Calculated properties

## AlGaIn2N4 [Amm2], under uniaxial strain of +1% in the [100] direction, other dimensions fixed
BLYP+D3(BJ) results
calculated direct band gap: 0.934 eV

## LaLuO3 [P3m1], +1.6% biaxial strain in the (11-20) plane
mBJ results
calculated direct band gap: 4.839 eV
lab value: unstrained LaLuO3 (perovskite, Pnma): optical gap = 5.6 eV

## HfSi3Ti2 [P-1]
PET-OMat-S (machine-learned potential) results
lowest optical-branch frequency at the BZ center (negative for an imaginary mode): 114.0 cm⁻¹

## silica [Cc]
HLE17 results
remark: doubtful
orientationally averaged effective hole mass (harmonic average): 2.687 m_0

## rubidium lead trichloride [R-3c]
r2SCAN+SOC results
calculated direct band gap: 1.784 eV

## cubic titanium carbide
DFT (PBEsol) results
ΔE_f: -0.9 eV atom⁻¹
lab value: formation enthalpy = -44.1 kcal/mol (298 K, composition TiC0.996, corrected with newer TiO2 formation heat, combustion calorimetry)

## As3La6P2Sb [Cm]
DFT (PBEsol) results
V/N: 29 Å3/atom

## carbon diselenide [Pa-3]
evGW0@PBEsol results
calculated E_g: 5.3 eV

## AsPd5Sc [P4/mmm]
DFT (PBEsol) results
V/N: 16 Å3/atom

## S2SnTe2Ti [P-3m1]
DFT (LDA) results
remark: doubtful: it relaxed to a cell whose proportions differ from the given one's by over 8%
V/N: 23 Å3/atom

## FeNiPt10 [P2/m]
hybrid DFT (HSE06) results
remark: not the ground state
calculated E_g: 0.0 eV

## Na3Te4V [R3m], at 6 GPa
DFT (LDA) results
V/N: 24 Å3/atom

## niobium diboride [R-3m], using the MoB2 cell parameters
hybrid DFT (HSE06) results
N(E) within ~0.2 eV of E_F: 0.088 states/eV per atom

## FeNiPd [I4mm]
EAM (force field) results
K_0: 149 GPa

## Ba2Fe2N3Na [C2/c]
DFT (PBEsol) results
highest spin moment of any atom: 1.802 μB

## Cs2SeS2 [Cmc21]
SevenNet-0 (machine-learned potential) results
lowest optical-branch frequency at the BZ center (negative for an imaginary mode): 23.12 cm⁻¹